PBEsol+DMFT predicts that AuGeRh2 [Fm-3m] has a long-time d-shell moment in the paramagnet (maximum over sites) of 0.063 μB, a largest instantaneous d-shell magnetic moment of 1.192 μB and a quasiparticle mass enhancement of 1.141. PET-OMat-S (machine-learned potential) gives CN2V2W [I4/mmm] a G_VRH of 142.1 GPa, a Hill-averaged Young's modulus of 368.0 GPa, a frequency of the highest optical mode at Γ in the computed cell of 657.9 cm^-1, a Poisson's ratio (Voigt–Reuss–Hill average) of 0.295, a longitudinal sound velocity vl (polycrystalline) of 7.168 km s⁻¹ and a transverse acoustic velocity vT in polycrystalline form of 3.863 km s⁻¹.